formula	symmetry	case	functional	remark	result
Li₃Zn	I4/mmm, no. 139	-	r2SCAN	-	density of states within about 0.2 eV of the Fermi level 0.367 states/eV per atom; mean Fermi velocity 8.923 10⁵ m/s
Ag₂TlInI₄	P2/m, no. 10	at the lattice parameters of Na₂TlInI₄	r2SCAN	-	lowest optical phonon at the zone centre (negative if imaginary) -29.20 cm⁻¹; mean electronic relative permittivity 5.851; long-wavelength refractive index (mean over directions) 2.419
CoPt₃O₆	Cmmm, no. 65	pressurized to 8 GPa	r²SCANh	not the ground state	volume 11 Å³/atom
Ti2Ru3RhAl2	P4/mmm	-	PBEsol	-	phonon-limited resistivity at 300 K 9 μΩ cm